The H–O complex (H_i–O_i) in monoclinic gallium oxide (total magnetization (μB): 1 for q = +2, 0 for q = +1) was studied in DD-r2SCAN + one-dimensional multiphonon theory with HSE06 coupling (remark: the pair isn't bound at some charges; other routes probably dominate; such values missed their lab check badly, and real capture can be far faster), where its direct multiphonon electron capture cross-section at room temperature, charge state +2 equals 1.8e-22 cm². B on Ge's site next to N on Ge's site in diamond-cubic Ge (space group Fd-3m) (net spin 0 μB at charge 0 and 1 μB at charge -1) was studied in HSE06 + one-dimensional multiphonon theory (remark: the pair isn't bound at some charges; from an extrapolated curve; other routes probably dominate; such values missed their lab check badly, and real capture can be far faster), where its direct multiphonon electron capture cross-section at room temperature, charge state 0 equals 2.4e-15 cm², its direct multiphonon electron capture cross-section at 150 K, charge state 0 equals 9.7e-16 cm², its direct multiphonon electron capture cross-section at 450 K, charge state 0 equals 4.3e-15 cm², its electron trapping coefficient at room temperature via direct multiphonon emission, trap charge state 0 prior to capture equals 6e-08 cm³/s, its Ea of the electron capture cross section around 300 K, defect initially in charge state 0 equals 0.04 eV and its hole capture cross-section σp at room temperature via direct multiphonon emission, defect charge q = -1 before capture equals 7.6e-21 cm². The Hf–vacancy complex (Hf_In–Vac_Ga) in IGZO (space group #10) (ordered-cation cell, In site, coordination number 6 (O), d_avg = 2.19 Å, M = 1 μB (q = -1), M = 0 μB (q = -2)) was studied in HSE06 + one-dimensional multiphonon theory (remark: the carrier changes its orbital on the way; depends on where the coupling is taken; such values missed their lab check badly, and real capture can be far faster), where its direct multiphonon electron capture cross-section at room temperature, charge state -1 equals 1.3e-17 cm², its direct multiphonon electron capture cross-section at 150 K, charge state -1 equals 3.6e-18 cm², its direct multiphonon electron capture cross-section at 450 K, charge state -1 equals 2.1e-17 cm², its electron trapping coefficient at room temperature via direct multiphonon emission, trap charge state -1 prior to capture equals 3e-10 cm³/s and its Ea of the electron capture cross section around 300 K, defect initially in charge state -1 equals 0.04 eV. Co on the Al site in alpha-alumina (spin-polarized, total moment 0 μB at charge state 0 and 1 μB at charge state -1, not the lowest-energy structure but a metastable one at charge state -1) was studied in HISS + one-dimensional multiphonon theory with HSE06 coupling (remark: a lower electronic state was found; other routes probably dominate; such values missed their lab check badly, and real capture can be far faster), where its hole capture cross-section σp at room temperature via direct multiphonon emission, defect charge q = -1 before capture equals 1.7e-24 cm². A C vacancy defect in 3C-silicon carbide (space group #216) (total magnetization (μB): 0 for q = +2, 1 for q = +1) was studied in HISS + one-dimensional multiphonon theory with HSE06 coupling (remark: the carrier changes its orbital on the way; from an extrapolated curve; other routes probably dominate; such values missed their lab check badly, and real capture can be far faster), where its direct multiphonon electron capture cross-section at room temperature, charge state +2 equals 2.2e-18 cm². Within HSE06 + one-dimensional multiphonon theory, N on the O site in rutile tin dioxide (space group #136) (total magnetization (μB): 0 for q = +5, 1 for q = +4) (remark: it has rearranged away from the named sites; the same atoms are lower as another defect; an unsure charge correction; from an extrapolated curve; other routes probably dominate; such values missed their lab check badly, and real capture can be far faster) is found to have a direct multiphonon electron capture cross-section at room temperature, charge state +5 of 2.9e-17 cm², a direct multiphonon electron capture cross-section at 150 K, charge state +5 of 1.4e-17 cm², a direct multiphonon electron capture cross-section at 450 K, charge state +5 of 5.2e-17 cm², an electron trapping coefficient at room temperature via direct multiphonon emission, trap charge state +5 prior to capture of 7.1e-10 cm³/s and an Ea of the electron capture cross section around 300 K, defect initially in charge state +5 of 0.04 eV. The O self-interstitial in baddeleyite (zirconia) (total magnetization (μB): 1 for q = -1, 0 for q = -2) was studied in HSE06 + one-dimensional multiphonon theory (remark: one charge is never the lowest (negative U); such values missed their lab check badly, and real capture can be far faster), where its direct multiphonon electron capture cross-section at room temperature, charge state -1 equals 2.8e-19 cm², its direct multiphonon electron capture cross-section at 150 K, charge state -1 equals 1.1e-20 cm², its direct multiphonon electron capture cross-section at 450 K, charge state -1 equals 2e-18 cm², its electron trapping coefficient at room temperature via direct multiphonon emission, trap charge state -1 prior to capture equals 1.9e-12 cm³/s and its Ea of the electron capture cross section around 300 K, defect initially in charge state -1 equals 0.13 eV. Within HSE06 + one-dimensional multiphonon theory, the Li–F complex (Li_Ga–F_i) in hexagonal gallium nitride (total magnetization (μB): 1 for q = -2, 0 for q = -3) (remark: the pair isn't bound at some charges; from an extrapolated curve; other routes probably dominate; such values missed their lab check badly, and real capture can be far faster) is found to have a hole capture cross-section σp at room temperature via direct multiphonon emission, defect charge q = -3 before capture of 1e-19 cm², a hole capture cross-section σp at 150 K via direct multiphonon emission, defect charge q = -3 before capture of 3e-20 cm², a hole capture cross-section σp at 450 K via direct multiphonon emission, defect charge q = -3 before capture of 5.2e-19 cm², a nonradiative hole capture coefficient at room temperature, direct multiphonon emission, for a centre initially in charge state -3 of 1e-12 cm³/s and an apparent activation energy Eσ for hole capture at charge -3, from the cross-section near 300 K of 0.08 eV. Within DD-r2SCAN + one-dimensional multiphonon theory with HSE06 coupling, the Ba–vacancy complex (Ba_Hf–Vac_O) in m-hafnium oxide (3-coordinate O site, mean O–Hf bond length 2.08 Å, spin-only moments 1 μB (charge -1) and 0 μB (charge -2)) (remark: depends on where the coupling is taken; such values missed their lab check badly, and real capture can be far faster) is found to have a direct multiphonon electron capture cross-section at room temperature, charge state -1 of 5.2e-19 cm². Within HSE06 + one-dimensional multiphonon theory, Cu on La's site in hexagonal La2O3 (space group P-3m1) (net spin 0 μB at charge 0 and 1 μB at charge -1) (remark: it has rearranged away from the named sites; the host also self-traps holes; other routes probably dominate; such values missed their lab check badly, and real capture can be far faster) is found to have a hole capture cross-section σp at room temperature via direct multiphonon emission, defect charge q = -1 before capture of 4.8e-15 cm², a hole capture cross-section σp at 150 K via direct multiphonon emission, defect charge q = -1 before capture of 8.4e-15 cm², a hole capture cross-section σp at 450 K via direct multiphonon emission, defect charge q = -1 before capture of 3.4e-15 cm², a nonradiative hole capture coefficient at room temperature, direct multiphonon emission, for a centre initially in charge state -1 of 3.7e-08 cm³/s and an apparent activation energy Eσ for hole capture at charge -1, from the cross-section near 300 K of -0.02 eV. The C–H complex (C_Si–H_i) in α-quartz silica (spin-polarized, total moment 0 μB at charge state +1 and 1 μB at charge state 0, not the lowest-energy structure but a metastable one at charge state 0) was studied in HSE06 + one-dimensional multiphonon theory (remark: one charge is never the lowest (negative U); one vibration describes it poorly; other routes probably dominate; such values missed their lab check badly, and real capture can be far faster), where its direct multiphonon electron capture cross-section at room temperature, charge state +1 equals 9.6e-15 cm², its direct multiphonon electron capture cross-section at 150 K, charge state +1 equals 1.8e-14 cm², its direct multiphonon electron capture cross-section at 450 K, charge state +1 equals 7.3e-15 cm², its electron trapping coefficient at room temperature via direct multiphonon emission, trap charge state +1 prior to capture equals 1.6e-07 cm³/s and its Ea of the electron capture cross section around 300 K, defect initially in charge state +1 equals -0.02 eV. Within r2SCAN + one-dimensional multiphonon theory with HSE06 coupling, Pb on the Zn site in B4 zinc oxide (total magnetization (μB): 0 for q = +2, 1 for q = +1) (remark: from an extrapolated curve; near or past the s-wave limit, so it only shows fast capture; such values missed their lab check badly, and real capture can be far faster) is found to have a direct multiphonon electron capture cross-section at room temperature, charge state +2 of 8.4e-13 cm². Within DD-r2SCAN + one-dimensional multiphonon theory with HSE06 coupling, Hf on Al's site next to a vacancy of N in wurtzite AlN (space group P63mc) (net spin 1 μB at charge +3 and 0 μB at charge +2) (remark: the pair isn't bound at some charges; the repulsion is overstated; such values missed their lab check badly, and real capture can be far faster) is found to have a hole capture cross-section σp at room temperature via direct multiphonon emission, defect charge q = +2 before capture of 1e-20 cm². Within DD-r2SCAN + one-dimensional multiphonon theory with HSE06 coupling, Pd on the Mg site in periclase (magnesium oxide) (total magnetization (μB): 2 for q = 0, 1 for q = -1) (remark: from an extrapolated curve; depends on where the coupling is taken; such values missed their lab check badly, and real capture can be far faster) is found to have a direct multiphonon electron capture cross-section at room temperature, charge state 0 of 4.2e-19 cm². Interstitial H in zinc-blende ZnSe (space group F-43m) (net spin 1 μB at charge 0 and 0 μB at charge -1) was studied in DD-r2SCAN + one-dimensional multiphonon theory with HSE06 coupling (remark: one charge is never the lowest (negative U); one vibration describes it poorly; from an extrapolated curve; other routes probably dominate; such values missed their lab check badly, and real capture can be far faster), where its hole capture cross-section σp at room temperature via direct multiphonon emission, defect charge q = -1 before capture equals 8.1e-17 cm². Within HSE06 + one-dimensional multiphonon theory, Bi on the Ga site in zinc-blende gallium arsenide (total magnetization (μB): 1 for q = +1, 0 for q = 0) (remark: other routes probably dominate; such values missed their lab check badly, and real capture can be far faster) is found to have a direct multiphonon electron capture cross-section at room temperature, charge state +1 of 1.5e-19 cm², a direct multiphonon electron capture cross-section at 150 K, charge state +1 of 2.2e-21 cm², a direct multiphonon electron capture cross-section at 450 K, charge state +1 of 2.4e-18 cm², an electron trapping coefficient at room temperature via direct multiphonon emission, trap charge state +1 prior to capture of 7.1e-12 cm³/s and an Ea of the electron capture cross section around 300 K, defect initially in charge state +1 of 0.18 eV. The vacancy–H complex (Vac_Si–H_i) in beta-silicon nitride (space group #176) (spin-polarized, total moment 0 μB at charge state -1 and 1 μB at charge state -2, not the lowest-energy structure but a metastable one at charge state -2) was studied in HSE06 + one-dimensional multiphonon theory (remark: a lower electronic state was found; one charge is never the lowest (negative U); one vibration describes it poorly; near or past the s-wave limit, so it only shows fast capture; such values missed their lab check badly, and real capture can be far faster), where its hole capture cross-section σp at room temperature via direct multiphonon emission, defect charge q = -2 before capture equals 1.6e-13 cm², its hole capture cross-section σp at 150 K via direct multiphonon emission, defect charge q = -2 before capture equals 3.2e-13 cm², its hole capture cross-section σp at 450 K via direct multiphonon emission, defect charge q = -2 before capture equals 1.1e-13 cm², its nonradiative hole capture coefficient at room temperature, direct multiphonon emission, for a centre initially in charge state -2 equals 1.9e-06 cm³/s and its apparent activation energy Eσ for hole capture at charge -2, from the cross-section near 300 K equals -0.03 eV. Within HISS + one-dimensional multiphonon theory with HSE06 coupling, N on the O site in HZO (space group #7) (at an O site coordinated by 2 Hf and 2 Zr (mean distance 2.19 Å), magnetic moment 0 μB in charge state +5 and 1 μB in charge state +4, metastable configuration in charge state +5) (remark: it has rearranged away from the named sites; one charge is never the lowest (negative U); an unsure charge correction; a lower structure may be missing; the host also self-traps holes; the repulsion is overstated; such values missed their lab check badly, and real capture can be far faster) is found to have a hole capture cross-section σp at room temperature via direct multiphonon emission, defect charge q = +4 before capture of 3.1e-22 cm². The H–O complex (H_i–O_i) in c-indium oxide (spin-polarized, total moment 1 μB at charge state +2 and 0 μB at charge state +1, not the lowest-energy structure but a metastable one at charge state +1) was studied in HSE06 + one-dimensional multiphonon theory (remark: the pair isn't bound at some charges; other routes probably dominate; such values missed their lab check badly, and real capture can be far faster), where its direct multiphonon electron capture cross-section at room temperature, charge state +2 equals 2.4e-15 cm², its direct multiphonon electron capture cross-section at 150 K, charge state +2 equals 3.6e-15 cm², its direct multiphonon electron capture cross-section at 450 K, charge state +2 equals 1.9e-15 cm², its electron trapping coefficient at room temperature via direct multiphonon emission, trap charge state +2 prior to capture equals 6.1e-08 cm³/s and its Ea of the electron capture cross section around 300 K, defect initially in charge state +2 equals -0.01 eV.